Calculated properties

Formula	Symmetry	Functional	Result
O₁₀Pa₄Pu	R3̄m, rhombohedral	r2SCAN meta-GGA	bare plasma frequency ωpl 1.34 eV; vF,rms 1.53 ×10⁵ m/s; ρλ 46.0 ×10⁻¹⁶ Ω m²; lowest plasma frequency ωp 0.56 eV; highest plasma frequency ωp in any direction 1.60 eV; ρ × λ (best axis) 33.7 ×10⁻¹⁶ Ω m²
AuCuIn₂Pd₂Zr₂	P4̄m2, tetragonal	r2SCAN meta-GGA	bare plasma frequency ωpl 4.25 eV; vF,rms 5.71 ×10⁵ m/s; ρλ 16.3 ×10⁻¹⁶ Ω m²; lowest plasma frequency ωp 4.09 eV; highest plasma frequency ωp in any direction 4.33 eV; ρ × λ (best axis) 15.6 ×10⁻¹⁶ Ω m²
Al₂In₃Ti₃	P6̄2m, hexagonal	r2SCAN meta-GGA	bare plasma frequency ωpl 1.58 eV; vF,rms 1.67 ×10⁵ m/s; ρλ 35.4 ×10⁻¹⁶ Ω m²; lowest plasma frequency ωp 1.21 eV; highest plasma frequency ωp in any direction 2.13 eV; ρ × λ (best axis) 20.2 ×10⁻¹⁶ Ω m²
AlFeGa₄	I4/mcm, tetragonal	r2SCAN meta-GGA	bare plasma frequency ωpl 3.98 eV; vF,rms 5.49 ×10⁵ m/s; ρλ 18.8 ×10⁻¹⁶ Ω m²; lowest plasma frequency ωp 3.50 eV; highest plasma frequency ωp in any direction 4.81 eV; ρ × λ (best axis) 14.3 ×10⁻¹⁶ Ω m²
Au₂Pd₄Pt₃	C2/m, monoclinic	r2SCAN meta-GGA	bare plasma frequency ωpl 5.18 eV; vF,rms 3.63 ×10⁵ m/s; ρλ 8.13 ×10⁻¹⁶ Ω m²; lowest plasma frequency ωp 4.27 eV; highest plasma frequency ωp in any direction 6.07 eV; ρ × λ (best axis) 5.74 ×10⁻¹⁶ Ω m²
Bi₄Ca₂HfY	P2/m, monoclinic	r2SCAN+rVV10	bare plasma frequency ωpl 2.83 eV; vF,rms 5.83 ×10⁵ m/s; ρλ 38.4 ×10⁻¹⁶ Ω m²; lowest plasma frequency ωp 2.23 eV; highest plasma frequency ωp in any direction 3.10 eV; ρ × λ (best axis) 30.7 ×10⁻¹⁶ Ω m²
Sr4Pt3Si	Pmm2	r2SCAN meta-GGA	bare plasma frequency ωpl 2.95 eV; vF,rms 5.02 ×10⁵ m/s; ρλ 32.0 ×10⁻¹⁶ Ω m²; lowest plasma frequency ωp 1.30 eV; highest plasma frequency ωp in any direction 4.27 eV; ρ × λ (best axis) 16.0 ×10⁻¹⁶ Ω m²
SSbTe₂Y₄	P2/m, monoclinic	r2SCAN+rVV10	bare plasma frequency ωpl 3.22 eV; vF,rms 5.05 ×10⁵ m/s; ρλ 25.6 ×10⁻¹⁶ Ω m²; lowest plasma frequency ωp 2.64 eV; highest plasma frequency ωp in any direction 3.65 eV; ρ × λ (best axis) 20.1 ×10⁻¹⁶ Ω m²
CaMnGe2	P21/m	r2SCAN meta-GGA	bare plasma frequency ωpl 2.24 eV; vF,rms 3.17 ×10⁵ m/s; ρλ 33.2 ×10⁻¹⁶ Ω m²; lowest plasma frequency ωp 1.29 eV; highest plasma frequency ωp in any direction 3.15 eV; ρ × λ (best axis) 17.1 ×10⁻¹⁶ Ω m²
ScCrAl5	P4/mmm	r2SCAN meta-GGA	bare plasma frequency ωpl 3.42 eV; vF,rms 4.54 ×10⁵ m/s; ρλ 21.2 ×10⁻¹⁶ Ω m²; lowest plasma frequency ωp 1.92 eV; highest plasma frequency ωp in any direction 3.96 eV; ρ × λ (best axis) 16.3 ×10⁻¹⁶ Ω m²
FeMnNi₁₄	P4/mmm, tetragonal	r2SCAN meta-GGA	bare plasma frequency ωpl 5.69 eV; vF,rms 3.43 ×10⁵ m/s; ρλ 8.22 ×10⁻¹⁶ Ω m²; lowest plasma frequency ωp 5.64 eV; highest plasma frequency ωp in any direction 5.72 eV; ρ × λ (best axis) 8.08 ×10⁻¹⁶ Ω m²
AcAg2	P6/mmm	r2SCAN meta-GGA	bare plasma frequency ωpl 5.11 eV; vF,rms 7.19 ×10⁵ m/s; ρλ 14.0 ×10⁻¹⁶ Ω m²; lowest plasma frequency ωp 3.95 eV; highest plasma frequency ωp in any direction 5.61 eV; ρ × λ (best axis) 11.9 ×10⁻¹⁶ Ω m²
CoGa₆Y	P4/mmm, tetragonal	r2SCAN meta-GGA	bare plasma frequency ωpl 5.00 eV; vF,rms 7.09 ×10⁵ m/s; ρλ 14.9 ×10⁻¹⁶ Ω m²; lowest plasma frequency ωp 4.44 eV; highest plasma frequency ωp in any direction 5.26 eV; ρ × λ (best axis) 13.4 ×10⁻¹⁶ Ω m²
Ca₄IrZn₃	Pmm2, orthorhombic	r2SCAN meta-GGA	bare plasma frequency ωpl 3.52 eV; vF,rms 4.63 ×10⁵ m/s; ρλ 20.2 ×10⁻¹⁶ Ω m²; lowest plasma frequency ωp 2.38 eV; highest plasma frequency ωp in any direction 4.59 eV; ρ × λ (best axis) 13.4 ×10⁻¹⁶ Ω m²
FeZn7	Fm-3m	r2SCAN meta-GGA	bare plasma frequency ωpl 6.68 eV; vF,rms 9.07 ×10⁵ m/s; ρλ 11.6 ×10⁻¹⁶ Ω m²; spin polarisation of the current 56 %
AlMn₃Pd₁₂	P4/mmm, tetragonal	r2SCAN meta-GGA	bare plasma frequency ωpl 4.94 eV; vF,rms 3.95 ×10⁵ m/s; ρλ 9.70 ×10⁻¹⁶ Ω m²; lowest plasma frequency ωp 4.66 eV; highest plasma frequency ωp in any direction 5.07 eV; ρ × λ (best axis) 9.12 ×10⁻¹⁶ Ω m²